DFT results

Task: estimate the DFT-PBEsol result for CInOSc in P6_3mc, No. 186.
Answer: lowest zone-center optical phonon frequency (negative if imaginary) 54.66 cm-1

Task: estimate the DFT-PBEsol result for NaHgSbS4 in I-4.
Answer: conduction-band effective mass 0.38 m_0

Q: What does B3PW91 give for Br6KPb2Tl in R3, No. 146?
A: The atomic volume is 39.7 Å³/atom.

Task: estimate the r2SCAN+D3(BJ) result for C5N4 in R3c (at 0.5 GPa) (remark: without LO-TO splitting).
Answer: highest Γ-point phonon frequency 2367 cm-1

Q: What does DFT-r2SCAN give for BeCN2 in I-4m2, No. 119 (-1% uniaxial strain along [001])?
A: The energy difference ΔE with respect to the unstrained lattice is 1.259 meV/atom and the tension-positive uniaxial stress is -4.055 GPa.

Q: What does DFT-r2SCAN give for LaS2Te2Tl2Y in P2/m, No. 10 (remark: doubtful: the cell and its end members may not have kept one structure)?
A: The LaYTl2S4–LaYTl2Te4 mixing energy (P2/m endmembers as reference) is 79.39 meV/atom.

Task: estimate the PBEsol+DMFT result for AgCMnSc2 in P4/mmm, No. 123 (+1.5% uniaxial strain along [001], other dimensions held).
Answer: largest lasting magnetic moment of any d shell in the paramagnetic regime 2.722 Bohr magnetons and max. instantaneous d moment 3.090 Bohr magnetons

Task: estimate the DFT-PBEsol result for AlVZn2 in P4/mmm, No. 123 (remark: without LO-TO splitting).
Answer: highest Γ-point phonon frequency 345 cm-1